Simulation summary

a free-standing (10-10) film of 6 cation layers cut from wurtzite (P63mc) GaN (2×1 cell, with 1 H2O taken up on each face per 33 Å² cell) was studied in one-shot HSE06 on r2SCAN+rVV10 orbitals and geometries (remark: not checked against measurements; sensitive to the arrangement of H; the k-mesh can miss a band edge), where its electron affinity measured from the bulk EC to the mean of the two surface vacuum levels equals 1.91 eV.

Within CCSD(T)//PBE0-D3(BJ), the gas-phase reaction Nb((CH3)3CN)(N(CH3)2)3 → Nb((CH3)3CN)(CH3NCH2)(N(CH3)2) + HN(CH3)2 (remark: the same calculation in ωB97M-V missed its lab check on main-group barriers; the saddle lies below the separated products) is found to have a single-step activation enthalpy at 298 K of 146.1 kJ/mol.

an adlayer of NH3 on N-terminated ε-TaN(10-11) (1.12 nm² cell) was studied in optB88-vdW//rev-vdW-DF2 (remark: not checked against measurements; the program warned about an electronic state), where its adsorption energy per adsorbate averaged over the adlayer, 7.1 per square nanometre, negative if bound equals -0.86 eV.

gaseous SiCl (name: chlorosilylidyne radical) was studied in binary-encounter-Bethe (BEB) theory on Hartree-Fock orbitals with an ωB97M-V threshold (remark: not checked against measurements), where its incident electron energy at maximum ionization cross section equals 57 eV.

Within HISS, Ir substituting for Si in 4H-SiC (h configuration on the Si sublattice, M(q = +1) = 0 μ_B, M(q = 0) = 1 μ_B) (remark: this method missed its lab check) is found to have a (+/0) charge transition level above the VBM of 2.01 eV and a (+/0) charge transition level below the CBM of 1.67 eV.

an O vacancy with added 2 H near the interface of amorphous SiO2 on amorphous InGaZnO4 (1.6 Å into the amorphous SiO2 from interface 1) was studied in HISS (remark: one site in one model; a metastable level in HSE06; includes a wider rearrangement of the stack; the same calculation in HSE06 missed its lab check), where its thermodynamic charge-state transition energy (+1/0) measured from the valence band top of amorphous InGaZnO4 equals 0.34 eV.

Ga on Si's site next to In on Si's site in diamond cubic Si [Fd-3m] (charge -1, spin 1/2, about C3v symmetry, nucleus: Si with 4 Si at 2.35 to 2.36 Å, 7.94 Å from the atom with the most spin, mean of 3 alike) was studied in r2SCAN on HSE06 geometries (remark: the isotropic part lacks core polarization), where its ²⁹Si isotropic hf coupling (Axx + Ayy + Azz)/3 equals -9.73 MHz and its silicon-29 dipolar hyperfine coupling constant (A∥ − A_iso)/2 equals -1.55 MHz.

Within transition-state theory on optB88-vdW//r2SCAN+rVV10, the reaction EtSH → C2H5S* + H* (by C-H scission; EtSH = ethanethiol) on clean Ru(0001) (supercell area 1.01 nm², p_gas = 10 Pa) (remark: r2SCAN+rVV10 missed its lab check on sticking probabilities; a lower path may exist; with estimated vibrations) is found to have a log k (base 10, k in s⁻¹) for the surface reaction from the adsorbed state at 250 °C of 6.6.

Within ωB97M-V/C-PCM//B3LYP-D4, Si(OSiH3)2(OH)–OSiH3 + H2O (aqueous Si–O cleavage assisted by H2SO4, SiO2 cluster model) (3 more waters included explicitly, 1 mol dm⁻³ etchant with its components already associated, proceeds associatively) (remark: this method missed its lab check) is found to have an activation free energy at 25 °C (largest rise from the reactants or any earlier minimum) of 71.9 kJ/mol and a lg(k/s⁻¹) per bond from Eyring theory at 25 °C and c(preassociated etchant) = 1 mol/L of 0.2.

Within PBE0-D3(BJ)/SMD//B3LYP-D4 with no outer waters, the aqueous equilibrium [Ti(OH)4(H2O)2] + C6H5NO2 ⇌ [Ti(C6H4NO2)(OH)3(H2O)] + 2 H2O (ligand, in any protonation state: picolinate) (remark: not checked against measurements, and ωB97M-V/SMD's mean absolute error on binding constants is 8.1 log units) is found to have a log K at 25 °C of 10.5.

Within r2SCAN, an O atom (bonded to 2 Ga and 1 Zn; 2.88 Å from the defect) at an O vacancy holding one H (charge -1; as H on metal; the missing O was bonded to 3 In and 1 Ga; nearest metals Ga at 2.0 Å, In at 2.3 Å, In at 2.3 Å, In at 2.8 Å and Zn at 3.5 Å) in amorphous 3:2:1 indium-gallium-zinc oxide (remark: not checked against measurements; a learned potential made the glass; it may ionize in a larger cell; metals trap two of the electrons, and in HSE06 such forms are almost never as stable as charge +1; includes a lasting rearrangement of the glass; without the cell's charged background, about 0.2 eV higher per unit of positive charge; with the core hole its sign may differ) is found to have a ΔEB(O 1s, initial state) with respect to the pristine-film O average of -0.35 eV and a ΔEB(O 1s, initial state) with respect to the same site in the defect-free cell of 0.03 eV.

a zero-bias (short-circuit) FE-Hf0.5Zr0.5O2(001) (Pca2_1) capacitor with two VO2-terminated SrVO3(001) contacts (8 cation planes thick, ordered alloy, cubic perovskite SrVO3 strained to fit the film, abrupt single-domain model, polarization counted from cubic fluorite) was studied in r2SCAN+rVV10 (remark: the same calculation in HSE06 missed its lab check; the electrode is strained by up to 6.8%; an electrode reconstructed; sensitive to spin), where its n-type Schottky barrier with polarisation pointing away from the interface equals 2.66 eV, its electron Schottky barrier height with polarization pointing toward the interface equals 2.71 eV, its Φp (P pointing away from the interface) equals 1.95 eV and its p-type SBH (polarization into the interface) equals 1.90 eV.

A single vacancy in cubic W [Im-3m] was studied in RPBE + defect scattering theory (remark: spin-orbit coupling would change it), where its residual resistivity per atomic percent in the dilute limit equals 12.4 μΩ cm per at.%.

Within harmonic transition-state theory on optB88-vdW//rev-vdW-DF2, splitting of chemisorbed CNH into adsorbed CN and a hydrogen adatom on Si-terminated WSi2(112) with the tetragonal structure (remark: the same calculation in rev-vdW-DF2 missed its lab check on barriers) is found to have a lg(k_rev/s⁻¹) at 300 °C, site-normalised, unit coverages of 0.4.

Within RPBE on rescaled r2SCAN geometries, a freestanding (110) thin film (t = 0.7 nm) of cubic Ta [Im-3m] (3 monolayers, 300 K, transport along [001]) (remark: not checked against measurements) is found to have a ballistic conductance per unit width at E − EF = -0.2 eV of 15.2 G₀/nm, a ballistic conductance per unit width at E − EF = -0.1 eV of 15.8 G₀/nm, a ballistic conductance per unit width at E − EF = +0.1 eV of 16.5 G₀/nm and a ballistic conductance per unit width at E − EF = +0.2 eV of 15.1 G₀/nm.

gaseous PCl2(OEt)⁺ (doublet, cation of: dichloro(ethoxy)phosphine) was studied in ωB97X-D3(BJ), where its center-to-ligand d_min(P–Cl) equals 1.946 Å, its largest P–Cl separation between centre and ligand equals 1.962 Å, its P–O separation equals 1.537 Å, its Cl–P–Cl valence angle equals 111 deg, its smallest Cl–P–O bond angle equals 108 deg and its largest Cl–P–O bond angle equals 112 deg.

Within optB88-vdW//rev-vdW-DF2, CHC on O-precovered Mo(110) (6.2 O/nm²) (in-plane cell area 1.12 nm²) (remark: the same calculation in rev-vdW-DF2 missed its lab check on clean surfaces) is found to have a formation energy referenced to gas-phase CH4 and H2 of 1.85 eV and an adsorption energy difference from the bare surface (positive if weaker) of 0.74 eV.

Within r2SCAN on r2SCAN+rVV10 geometries, one CO molecule in amorphous SiO2 (densified) (single-cell bottleneck in a ring containing 9 silicon and 9 oxygen atoms, center-to-nearest-atom distance 2.12 Å in the pristine glass, closest approach 2.38 Å between C and O) (remark: not checked against measurements; the glass is a bond-switching model) is found to have a percolation barrier for permeation through the glass, measured from the free gas of 2.23 eV and a diffusion energy barrier ΔE_diff (top of the easiest pathway through the glass, with the lowest-energy site as zero) of 1.96 eV.

Within PBEsol, perovskite SrTiO3 with 1 Hf for Ti in 4 formula units ((001) film at -3% biaxial strain, space group P4, pseudocubic axes a ≤ b, single domain at 0 K and fixed strain) (remark: the same calculation in r2SCAN+rVV10 missed its lab check; for one orientation of the dopants; the cell is polar, so this may be a frozen ferroelectric's response; omits the quantum motion that keeps real SrTiO3 non-polar) is found to have an orientationally averaged static dielectric constant of 62.5, a static εr perpendicular to the film surface of 41.1, an εa(0) of 73.2, a b-axis static k value of 73.2 and a static k value in the c direction of 41.1.

gaseous IrH(chd) (name: (1,3-cyclohexadiene)hydridoiridium) was studied in PBE0-D3(BJ)//ωB97X-D3(BJ) (remark: not checked against measurements), where its vertical IP equals 7.60 eV, its first adiabatic ionization energy equals 7.49 eV, its vertical electron affinity (VEA) equals 0.33 eV, its adiabatic electron affinity EA_ad equals 0.56 eV and its vertical detachment energy of the anion equals 0.65 eV.

Mo on Mg's site in rutile MgF2 [P42/mnm] was studied in DD-RSH-CAM (remark: a further charge may be stable), where its lowest stable charge state q equals -2 e.

Within transition-state theory on optB88-vdW//r2SCAN+rVV10, the reaction SiMe3(NMe2) → SiC5H15N(H)* (in which the surface's O-H bond parts, with what it took from the surface in brackets; SiMe3(NMe2) = (dimethylamino)trimethylsilane) on amorphous Ta2O5 with 4.7 OH per nm² (1.27 nm² cell, gas at 10 Pa) (remark: r2SCAN+rVV10 missed its lab check on sticking probabilities; no saddle was found; one patch of a glass that a learned potential made; the product can fall back, so it assumes a further step that takes 1 s; the slab has a lower form) is found to have a log10 of the site-normalized net reaction rate in s⁻¹ at 150 °C, with competing channels neglected of 3.2, a log10 of the site-normalized net reaction rate in s⁻¹ at 250 °C, with competing channels neglected of -0.1, a log10 of the site-normalized net reaction rate in s⁻¹ at 350 °C, with competing channels neglected of -2.4 and a log10 of the site-normalized net reaction rate in s⁻¹ at 450 °C, with competing channels neglected of -4.0.

The reaction F* + H* → HF (ligand's removal by adsorbed hydrogen; following HF → F* + H*) on clean Ir(111) (A = 1.02 nm² per surface cell) was studied in rev-vdW-DF2//r2SCAN+rVV10 (remark: not checked against measurements), where its activation barrier relative to the start of the reaction pathway equals 0.53 eV and its reverse activation energy from the adsorbed products equals 0.54 eV.

Within PBE0-D3(BJ)//ωB97X-D3(BJ), the dissociative (e,2e) reaction of gas-phase Ge(O)H2 leading to atomic H and rearranged Ge(O)H⁺ (remark: not checked against measurements) is found to have a thermodynamic threshold energy at 0 K of 8.44 eV.

a slab model of the monoclinic HfO2 (011) surface (P21/c, free-standing, 5 cation layers) (no adsorbates) was studied in one-shot HSE06 on r2SCAN+rVV10 orbitals and geometries (remark: not checked against measurements; the k-mesh can miss a band edge), where its EEA from the bulk CB edge on the high-vacuum-level side of the film equals 1.99 eV and its Eea relative to the bulk conduction-band edge (face with the lower vacuum energy) equals 1.41 eV.

the removal of one fluorine atom from an isolated C2H3F molecule to leave C2H3 (parent molecule: fluoroethylene) was studied in CCSD(T)//ωB97X-D3(BJ) (remark: not checked against measurements), where its BDE at 0 K equals 5.27 eV.

Within r2SCAN+rVV10, H adsorbed on clean RuAl(110), coverage 4.0 nm⁻² (surface area of 1.00 nm² per cell) (remark: r2SCAN+rVV10's magnetism here may be an artefact; this method missed its lab check on level shifts) is found to have a φ of 4.81 eV and a Φ(modified) − Φ(unmodified) of -0.02 eV.

Within r2SCAN-D4//ωB97X-D3(BJ), the gas-phase dissociative electron attachment e⁻ + Ge(OH)(acac) → Ge(acac)⁻ + OH (acac: acetylacetonato) (remark: not checked against measurements; a ground state's spin is unsure) is found to have a thermodynamic threshold energy at 0 K of 3.53 eV.

Within DD-RSH-CAM, Ti substituting for B in h-BN [P63/mmc] (remark: a charge may not be stable; this method missed its lab check) is found to have a lowest stable charge state q of -2 e.

Within scalar-relativistic r2SCAN, the F–Sn pair (neutral atoms, isolated) (lowest electronic state obtained, classical binary collision, repulsive part of the potential only, energy in the centre-of-mass frame) (remark: not checked against measurements) is found to have a transport cross section at 100 eV of 3.23 Å², a transport cross section at 300 eV of 1.92 Å², a transport cross section at 1000 eV of 0.947 Å² and a transport cross section at 3000 eV of 0.439 Å².

Within r2SCAN+rVV10, normal Zn-O bond near the interface of a-HfO2 on a-InGaZn4O7 (0.2 Å into the amorphous HfO2 from interface 1, total charge 0, reaction: Zn-O + H2 → Zn-H + H-O) (remark: one path at one site in one model; an end point may not be fully relaxed; the reactants have a lower arrangement; not checked against measurements) is found to have an IS energy referenced to the separated reactants, neutral site and gas-phase H2 of 1.82 eV.

Within r2SCAN+rVV10//rev-vdW-DF2, Mo(CH3NCH2)(N(CH3)2) on the Si-termination of Mo5Si3(110) (remark: the same calculation in rev-vdW-DF2 missed its lab check) is found to have an E_form using solid Mo and CH4, NH3 and H2 gases as references of 3.30 eV.